First-principles data

Formula, Symmetry, Method, Result
cubic GaAuMg2, No. 225, DFT-r2SCAN, volume 17.9 Å³ per atom
tetragonal GaTaIr2, No. 139, DFT-r2SCAN, magnetic moment 0.00 μB per atom